HSEsol gives a (100)-cut slab of HfTiO$_{4}$ (about 12 Å thick (on the ordered crystal's own axes)) a calculated smallest direct gap of 5.251 eV.
PBEsol gives a two-dimensional crystal of rhombohedral Al$_{2}$SeS in R3m, rhombohedral (2 layers) a calculated smallest direct gap of 2.428 eV.